Calculated properties

| crystal | space group | functional | bulk resistivity times mean free path along the axis where the product is largest [×10⁻¹⁶ Ω m²] |
|---|---|---|---|
| In$_9$Pd$_2$Sr$_3$ | #71 | DFT-r2SCAN | 29.7 |